Computed values

Q: What does r2SCAN+U give for Ca2CrO4 [Pnma]?
A: The theoretical density is 3.23 g/cc and the decomposition energy (negative if stable) is 3 meV/atom.

Q: What does derived from HSE06, and from the study of doping limits (r2SCAN, against HSE06's band edges) give for CaAsP2 [P-1]?
A: The energy difference between the n-type and p-type doping limits is 1.89 eV.

Q: What does r²SCAN give for NbTe4 [P4/mcc]?
A: The magnetic moment per atom is 0.00 μB per atom.

Q: What does r²SCAN give for the (10-11) surface of MoB3 [R-3m]?
A: The specific surface energy is 2.77 J/m^2.

Q: What does G₀W₀@r2SCAN (with r2SCAN's spin-orbit coupling added) give for Mg2CdTe3 [P3m1]?
A: The calculated minimum direct band gap (G0W0+SOC) is 2.61 eV and the calculated minimum direct gap minus fundamental gap from G0W0 with spin-orbit coupling is 0.00 eV.

Task: estimate the r²SCAN result for Zr3AsTe3(001) surface [P2_1/m] (remark: on (001), O next to Zr, H to Te and Zr).
Answer: ΔE‡_diss(H2O*, r²SCAN) 1.14 eV, r2SCAN H2O(g) dissociative chemisorption barrier 0.34 eV and ETS(H2O dissociation, r²SCAN) 0.341 eV

Task: estimate the r²SCAN result for Eu2VO4(110) surface [I4/mmm].
Answer: work function Φ 3.24 eV

Task: estimate the r²SCAN result for V2O3(111) surface [Ia-3] (remark: may be polar).
Answer: specific surface energy 1.14 J/m^2

Task: estimate the QSGW result for MgBeTe2 [I-42d].
Answer: minimum direct band gap (QSGW) 3.91 eV

Task: estimate the r²SCAN result for BaNiSi2 [Pmmn].
Answer: elongation of the equilibrium crystal habit 1.08, flatness of the equilibrium crystal shape 1.32, largest {hkl} Wulff area fraction 33.8 %, mean surface energy of the equilibrium morphology 0.81 J/m^2, E_f of a 5 nm nanoparticle -0.431 eV per atom and sphericity (Wulff construction) 0.90

Q: What does LDA give for WMnPt6 [P4/mmm] (compare: mixture)?
A: The calculated LDA band gap is 0.00 eV.

Task: estimate the HSE06 (on a learned potential's structures, which DFT didn't relax again where its forces were small, with any size correction from that potential's own relaxations, and in HSE06's lattice) result for InGa7O12 [P-1].
Answer: HSE06 diffusion barrier for interstitial copper along the most favourable path 0.379 eV